compound  system  method  remark  result
N_O near the a-SiO<sub>2</sub>/a-InGaZnO<sub>4</sub> interface  2.5 Å from interface 1 in a-InGaZnO<sub>4</sub>, coordinated by 1 Ga, 1 In and 1 Zn  HSE06  one site in one model; the glass itself may hold the carrier; includes a wider rearrangement of the stack; not converged with the cell's size; this method missed its lab check; includes rebonding  ΔQ = (Σ m<sub>i</sub> ΔR_i²)^½ between charge states +2 and -1 28.2 amu^½ Å
4H-silicon carbide  N–O defect pair (N<sub>C</sub>–O<sub>C</sub>), hh configuration (hexagonal C site + hexagonal C site), total magnetic moment 0 μB for q = +3 and 1 μB for q = +2  HSE06  the pair isn't bound at some charges  ΔQ in the one-dimensional configuration coordinate diagram (+3/+2) 2.99 amu^½ Å; max. atomic displacement, +3/+2 0.59 Å